r2SCAN run on Ba2PdTeO6 (Fm-3m, cubic) finished: D_calc = 7.07 g/cc, E_hull (compound itself excluded from the hull) = 47 meV atom⁻¹, E_coh = 4.66 eV atom⁻¹
r2SCAN run on Hf3BN (P21/m, monoclinic) finished: D_calc = 12.90 g/cc, E_hull (compound itself excluded from the hull) = -9 meV atom⁻¹, DOS at the Fermi level = 0.48 per eV per atom
r2SCAN run on Ta2As (Pnma, orthorhombic) finished: D_calc = 14.36 g/cc, E_hull (compound itself excluded from the hull) = 113 meV atom⁻¹, E_coh = 6.63 eV atom⁻¹, DOS at the Fermi level = 0.47 per eV per atom
r2SCAN run on K2MgH4 (I4/mmm, tetragonal) finished: D_calc = 1.63 g/cc, E_hull (compound itself excluded from the hull) = -6 meV atom⁻¹, E_coh = 2.17 eV atom⁻¹